Computed values

Compound, Space group, Theory, Remark, Energy relative to the Pna21 phase [meV per atom]
rutile-type SiO₂, -, r2SCAN, doubtful: it includes the strain energy of another functional's geometry, 127.4
Sc₂O₃, No. 12, MACE-MPA-0 (machine-learned potential), -, -1.49